* bixbyite Y₂O₃ exposing an adsorbate-free (111) plane, surface Y atom (bonded to 5 O, and to Cl of the adsorbate; 0.8 Å below the adsorbate-free surface's top heavy atom; one of 3 alike) beside reacted MoO2Cl2 (split into ClMoO2 (on O and Y) and Cl (on Y)), adsorbed at an areal density of 0.52/nm²: r²SCAN ΔSCF on r²SCAN+rVV10 geometries (remark: its lab check passed, but had no case like this; other products may be lower; less sure for a transition metal in a compound) XPS chemical shift of Y 3d5/2 from the substrate component 0.15 eV, initial-state contribution to the Y 3d5/2 core-level shift relative to the substrate peak 0.08 eV, final-state contribution to the Y 3d5/2 core-level shift relative to the substrate peak 0.07 eV